First-principles data

MgHgSeTe (P3m1)
functional: PET-OMat-S (machine-learned potential)
remark: without LO-TO splitting
highest zone-center phonon: 233 cm-1

TiHf₂NbO₈ (Cmm2)
functional: HSE
magnetic moment: 0.08 μB/atom